{"compound": "CaAg5In7", "space_group": "Imm2", "method": "r²SCAN", "absorption cross section per unit volume of a small sphere in water from 400 to 700 nm [μm²/μm³]": 11, "absorption cross section per unit volume of a small sphere in water from 700 to 1350 nm [μm²/μm³]": 2.4}
{"compound": "cubic RuPrBa₂O₆", "space_group": "Fm-3m", "method": "r²SCAN", "shortest Ru–O bond length [Å]": 1.95, "shortest Pr–O bond length [Å]": 2.33, "shortest Ba–O bond length [Å]": 3.03}
{"compound": "trigonal SnTlCsBr₆", "space_group": "P312", "method": "r²SCAN+rVV10", "formation energy from the elements [eV per atom]": -1.05}
{"compound": "Y3Ag4In2", "space_group": "C2/m", "method": "r²SCAN", "reflectivity (450 nm) [%]": 38, "reflectivity (550 nm) [%]": 52, "reflectivity (633 nm) [%]": 59, "reflectivity (650 nm) [%]": 60}
{"compound": "monoclinic YbCd₄O₁₀B₃", "space_group": "Cm", "method": "r²SCAN", "⟨q_Bader⟩(Yb) [e]": 2.20, "⟨q_Bader⟩(Cd) [e]": 1.37, "⟨q_Bader⟩(B) [e]": 2.40, "⟨q_Bader⟩(O) [e]": -1.49}
{"compound": "orthorhombic ZnLi₂I₄", "space_group": "Pnma", "method": "HSE06", "calculated E_g (direct) [eV]": 4.36, "calculated band gap including spin-orbit coupling [eV]": 3.93, "calculated direct band gap with SOC [eV]": 3.99}
{"compound": "MgNi3C", "space_group": "Pm-3m", "method": "r²SCAN", "Ni atomic magnetic moment μ(Ni) [Bohr magnetons]": 0.16, "C atomic magnetic moment μ(C) [Bohr magnetons]": 0.04}
{"compound": "hexagonal CuBaP", "space_group": "P6₃/mmc", "method": "r²SCAN", "ε_2^inter(0.5 eV)": 0.45, "ε_2^inter(0.75 eV)": 0.13, "ε_2^inter(1 eV)": 1.3, "ε_2^inter(1.25 eV)": 2.3, "ε_2^inter(1.5 eV)": 3.3, "ε_2^inter(2 eV)": 12}